Calculated properties

Within r2SCAN meta-GGA, the (110) Al3Ni2V surface [P4/mmm] (thickness t = 3.9 Å) is found to have an average nearest-neighbour interatomic distance of 2.429 Å, a film thickness measured between the outermost atomic centers of 2.204 Å and a shortest interatomic distance of 2.419 Å.
Within r2SCAN meta-GGA, the (100) Sb5ScY4 surface [I4/m] (thickness t = 19.1 Å) is found to have an average nearest-neighbour interatomic distance of 2.993 Å, a film thickness measured between the outermost atomic centers of 18.85 Å and a shortest interatomic distance of 2.831 Å.